Simulation summary

* clean W(110) surface, pentakis(dimethylamido)tantalum adsorbed on a full inhibitor layer of acetylacetone (enol) (bound by Hacac → C5H7O2* + ½ H2; 2.7 per nm²), 1.48 nm² cell: transition-state theory on optB88-vdW//r2SCAN+rVV10 (remark: not checked against measurements; with estimated vibrations) Arrhenius E_des for intact molecular desorption at 250 °C 0.88 eV, common logarithm of k_des in s⁻¹ for the molecularly adsorbed species leaving intact at 150 °C 9.2, common logarithm of k_des in s⁻¹ for the molecularly adsorbed species leaving intact at 250 °C 11.2, common logarithm of k_des in s⁻¹ for the molecularly adsorbed species leaving intact at 350 °C 12.5
* F-terminated amorphous SiO2 (4.1 F nm⁻²), HfCl4 adsorbed, 1.45 nm² cell: transition-state theory on optB88-vdW//r2SCAN+rVV10 (remark: not checked against measurements; one patch of a glass that a learned potential made; the slab has a lower form) Arrhenius E_des for intact molecular desorption at 250 °C 0.60 eV, common logarithm of k_des in s⁻¹ for the molecularly adsorbed species leaving intact at 150 °C 9.2, common logarithm of k_des in s⁻¹ for the molecularly adsorbed species leaving intact at 250 °C 10.6, common logarithm of k_des in s⁻¹ for the molecularly adsorbed species leaving intact at 350 °C 11.5, common logarithm of k_des in s⁻¹ for the molecularly adsorbed species leaving intact at 450 °C 12.1
* clean Ru(0001) surface, H2O adsorbed on a full inhibitor layer of bis(dimethylamino)dimethylsilane (bound by SiMe2(NMe2)2 → SiC6H17N2* + ½ H2; 1.9 per nm²), 1.57 nm² cell: transition-state theory on r2SCAN+rVV10 (remark: this method missed its lab check on layers' densities and losses; the reference surface relaxed to a lower form) Arrhenius E_des for intact molecular desorption at 250 °C 0.37 eV, log10(A_des / s⁻¹) for molecular desorption at 250 °C 14.9, common logarithm of k_des in s⁻¹ for the molecularly adsorbed species leaving intact at 150 °C 10.5, common logarithm of k_des in s⁻¹ for the molecularly adsorbed species leaving intact at 250 °C 11.4, common logarithm of k_des in s⁻¹ for the molecularly adsorbed species leaving intact at 350 °C 11.9, common logarithm of k_des in s⁻¹ for the molecularly adsorbed species leaving intact at 450 °C 12.3
* amorphous Al2O3 with 7.2 OH per nm², HfCl4 adsorbed, 1.11 nm² cell: transition-state theory on optB88-vdW//r2SCAN+rVV10 (remark: not checked against measurements; includes a surface proton's move; one patch of a glass that a learned potential made; the slab has a lower form) Arrhenius E_des for intact molecular desorption at 250 °C 2.22 eV, common logarithm of k_des in s⁻¹ for the molecularly adsorbed species leaving intact at 150 °C -8.2, common logarithm of k_des in s⁻¹ for the molecularly adsorbed species leaving intact at 250 °C -3.1, common logarithm of k_des in s⁻¹ for the molecularly adsorbed species leaving intact at 350 °C 0.3, common logarithm of k_des in s⁻¹ for the molecularly adsorbed species leaving intact at 450 °C 2.8
* amorphous Si3N4 with 4.3×10¹⁴ cm⁻² NH2 and 4.3×10¹⁴ cm⁻² NH, (1,3-cyclohexadiene)(p-cymene)ruthenium adsorbed on a full inhibitor layer of acetylacetone (enol) (bound by Hacac + NH2* → C5H7O2* + NH3; 3.4 per nm²), 1.16 nm² cell: transition-state theory on optB88-vdW//r2SCAN+rVV10 (remark: not checked against measurements; one patch of a glass that a learned potential made; the slab has a lower form; with estimated vibrations) Arrhenius E_des for intact molecular desorption at 250 °C 1.02 eV, common logarithm of k_des in s⁻¹ for the molecularly adsorbed species leaving intact at 150 °C 6.8, common logarithm of k_des in s⁻¹ for the molecularly adsorbed species leaving intact at 250 °C 9.1, common logarithm of k_des in s⁻¹ for the molecularly adsorbed species leaving intact at 350 °C 10.7
* bare amorphous HfO2, butanethiol adsorbed, 1.19 nm² cell: transition-state theory on optB88-vdW//r2SCAN+rVV10 (remark: not checked against measurements; one patch of a glass that a learned potential made) Arrhenius E_des for intact molecular desorption at 250 °C 1.57 eV, common logarithm of k_des in s⁻¹ for the molecularly adsorbed species leaving intact at 150 °C -0.4, common logarithm of k_des in s⁻¹ for the molecularly adsorbed species leaving intact at 250 °C 3.2, common logarithm of k_des in s⁻¹ for the molecularly adsorbed species leaving intact at 350 °C 5.6, common logarithm of k_des in s⁻¹ for the molecularly adsorbed species leaving intact at 450 °C 7.3
* clean Mo(110) surface, bis(2,4-dimethylpentadienyl)ruthenium adsorbed, 1.12 nm² cell: transition-state theory on optB88-vdW//r2SCAN+rVV10 (remark: not checked against measurements; the adsorbed molecule has a nearly broken bond) Arrhenius E_des for intact molecular desorption at 250 °C 4.11 eV, common logarithm of k_des in s⁻¹ for the molecularly adsorbed species leaving intact at 150 °C -28.6, common logarithm of k_des in s⁻¹ for the molecularly adsorbed species leaving intact at 250 °C -19.2, common logarithm of k_des in s⁻¹ for the molecularly adsorbed species leaving intact at 350 °C -12.8, common logarithm of k_des in s⁻¹ for the molecularly adsorbed species leaving intact at 450 °C -8.3
* bare TiN(100), MoO2Br2 adsorbed on a full inhibitor layer of acetylacetone (enol) (bound by Hacac → C5H7O2* + ½ H2; 3.4 per nm²), less one molecule per cell,, 1.78 nm² cell: transition-state theory on optB88-vdW//r2SCAN+rVV10 (remark: not checked against measurements; the adsorbed precursor is ionized, so this holds only at about one per cell; with estimated vibrations) Arrhenius E_des for intact molecular desorption at 400 °C 0.97 eV, common logarithm of k_des in s⁻¹ for the molecularly adsorbed species leaving intact at 250 °C 7.6, common logarithm of k_des in s⁻¹ for the molecularly adsorbed species leaving intact at 400 °C 9.7, common logarithm of k_des in s⁻¹ for the molecularly adsorbed species leaving intact at 550 °C 11.0
* bare C54-TiSi2(001), tetrakis(dimethylamido)hafnium adsorbed on a full inhibitor layer of acetylacetone (enol) (bound by Hacac → C5H7O2* + H*; 2.6 per nm²), less one molecule per cell,, 1.57 nm² cell: transition-state theory on rev-vdW-DF2//r2SCAN+rVV10 (remark: not checked against measurements; the slab has a lower form; with estimated vibrations) Arrhenius E_des for intact molecular desorption at 250 °C 2.04 eV, common logarithm of k_des in s⁻¹ for the molecularly adsorbed species leaving intact at 150 °C -0.2, common logarithm of k_des in s⁻¹ for the molecularly adsorbed species leaving intact at 250 °C 4.4, common logarithm of k_des in s⁻¹ for the molecularly adsorbed species leaving intact at 350 °C 7.6
* AlN(0001) surface terminated by NH2 on three quarters of the top Al and by NH3 on the remaining quarter, MoO2Br2 adsorbed, 1.00 nm² cell: transition-state theory on r2SCAN+rVV10 (remark: not checked against measurements; includes a surface proton's move; the polar slab has an unscreened field) Arrhenius E_des for intact molecular desorption at 250 °C 0.68 eV, log10(A_des / s⁻¹) for molecular desorption at 250 °C 19.0, common logarithm of k_des in s⁻¹ for the molecularly adsorbed species leaving intact at 150 °C 10.9, common logarithm of k_des in s⁻¹ for the molecularly adsorbed species leaving intact at 250 °C 12.4
* amorphous TiO2 with 4.1 OH/nm², acetylacetone (enol) adsorbed, 1.46 nm² cell: transition-state theory on optB88-vdW//r2SCAN+rVV10 (remark: not checked against measurements; one patch of a glass that a learned potential made) Arrhenius E_des for intact molecular desorption at 250 °C 1.10 eV, common logarithm of k_des in s⁻¹ for the molecularly adsorbed species leaving intact at 150 °C 5.3, common logarithm of k_des in s⁻¹ for the molecularly adsorbed species leaving intact at 250 °C 7.9, common logarithm of k_des in s⁻¹ for the molecularly adsorbed species leaving intact at 350 °C 9.5, common logarithm of k_des in s⁻¹ for the molecularly adsorbed species leaving intact at 450 °C 10.7
* clean Cu(111) surface, bis(ethylcyclopentadienyl)ruthenium adsorbed on a full inhibitor layer of methanesulfonic acid (bound by MeSO3H → CH3SO3* + ½ H2; 5.4 per nm²), less one molecule per cell,, 1.48 nm² cell: transition-state theory on r2SCAN+rVV10 (remark: not checked against measurements; the reference layer relaxed to a lower form; with estimated vibrations) Arrhenius E_des for intact molecular desorption at 250 °C 0.73 eV, log10(A_des / s⁻¹) for molecular desorption at 250 °C 18.2, common logarithm of k_des in s⁻¹ for the molecularly adsorbed species leaving intact at 150 °C 9.6, common logarithm of k_des in s⁻¹ for the molecularly adsorbed species leaving intact at 250 °C 11.2, common logarithm of k_des in s⁻¹ for the molecularly adsorbed species leaving intact at 350 °C 12.3
* Cu2O(100) with a bridging OH density of 5.6 nm⁻², as a model of the native oxide on Cu, MoCl5 adsorbed on a full inhibitor layer of acetylacetone (enol) (bound by Hacac + OH* → C5H7O2* + H2O; 2.8 per nm²), less one molecule per cell,, 1.43 nm² cell: transition-state theory on rev-vdW-DF2//r2SCAN+rVV10 (remark: not checked against measurements; with estimated vibrations) Arrhenius E_des for intact molecular desorption at 400 °C 1.80 eV, common logarithm of k_des in s⁻¹ for the molecularly adsorbed species leaving intact at 250 °C -0.5, common logarithm of k_des in s⁻¹ for the molecularly adsorbed species leaving intact at 400 °C 3.4, common logarithm of k_des in s⁻¹ for the molecularly adsorbed species leaving intact at 550 °C 5.9
* clean Pt(111) surface, dimethylbis(methylcyclopentadienyl)hafnium adsorbed, 1.07 nm² cell: transition-state theory on r2SCAN+rVV10 (remark: a lower, reacted state exists; its electronic state is in doubt) Arrhenius E_des for intact molecular desorption at 250 °C 2.23 eV, log10(A_des / s⁻¹) for molecular desorption at 250 °C 19.8, common logarithm of k_des in s⁻¹ for the molecularly adsorbed species leaving intact at 150 °C -6.8, common logarithm of k_des in s⁻¹ for the molecularly adsorbed species leaving intact at 250 °C -1.7, common logarithm of k_des in s⁻¹ for the molecularly adsorbed species leaving intact at 350 °C 1.8, common logarithm of k_des in s⁻¹ for the molecularly adsorbed species leaving intact at 450 °C 4.2
* a-WO3 surface (4.1 OH nm⁻²) representing the native oxide of tungsten, Mo(C6H6)2 adsorbed, 1.46 nm² cell: transition-state theory on r2SCAN+rVV10 (remark: not checked against measurements; a structure isn't fully relaxed; an electron probably moves on adsorption; may be too low, as electrons probably enter the slab's coarsely sampled conduction band; one patch of a glass that a learned potential made; the adsorbed molecule is an ion) Arrhenius E_des for intact molecular desorption at 250 °C 1.34 eV, log10(A_des / s⁻¹) for molecular desorption at 250 °C 16.5, common logarithm of k_des in s⁻¹ for the molecularly adsorbed species leaving intact at 150 °C 0.5, common logarithm of k_des in s⁻¹ for the molecularly adsorbed species leaving intact at 250 °C 3.6, common logarithm of k_des in s⁻¹ for the molecularly adsorbed species leaving intact at 350 °C 5.6, common logarithm of k_des in s⁻¹ for the molecularly adsorbed species leaving intact at 450 °C 7.1